DFT results

When Sc$_{4}$Mg$_{5}$Co$_{2}$ (space group No. 10) is calculated with r2SCAN, the net magnetic moment is 0.00 μB per atom.
When Y2Rh (space group Pnma) is calculated with r2SCAN, the mean Bader charge (Y) is 1.37 e and the mean Bader charge (Rh) is -2.75 e.